DFT results

Within a hydrogen-like model (on r2SCAN+rVV10's band mass), a substitutional Na impurity at the Ca site in Ca$_2$BiI (R-3m, No. 166) (remark: a hydrogen-like estimate) is found to have an acceptor ionisation energy (E$_A$ − E$_V$) of 0.06 eV and a deepest defect level measured from the nearest band edge of 0.06 eV. Within PBE, BaHfSe3 (P63/mmc) is found to have a crystal density of 6.36 g cm⁻³, an E$_{coh}$ per atom of 4.85 eV/atom and a DOS at the Fermi level of 0.04 per eV per atom. Cs$_3$ScV$_2$O$_8$ (P-3m1, No. 164) was studied in r²SCAN, where its volume per atom equals 18.1 Å³ per atom. Within r²SCAN, BaCdOS (P6$_3$mc, No. 186) is found to have a calculated bandgap of 2.41 eV.